Calculated properties

Ru2MoAl (Fm-3m), (331) surface by r2SCAN => vacuum work function 4.58 eV
hexagonal RuFe3Sc2 (10-11) surface (P6_3/mmc) by r2SCAN+rVV10 => vacuum work function 3.45 eV
hexagonal SnPt2Gd (11-20) surface (P6_3/mmc) by r2SCAN => vacuum work function 3.99 eV
orthorhombic AlMn5Ti6 (101) surface (Immm) by r2SCAN => vacuum work function 3.87 eV
trigonal Pd2SrLiAs2 (01-13) surface (P-3m1) by r2SCAN => vacuum work function 4.15 eV
orthorhombic Sc2LaSe4 (023) surface (Cmcm) by r2SCAN => vacuum work function 3.97 eV
HfZrN (Pmn21), (110) surface by r2SCAN => vacuum work function 3.15 eV
orthorhombic AlTm2Si2 (010) surface (Immm) by r2SCAN => vacuum work function 4.36 eV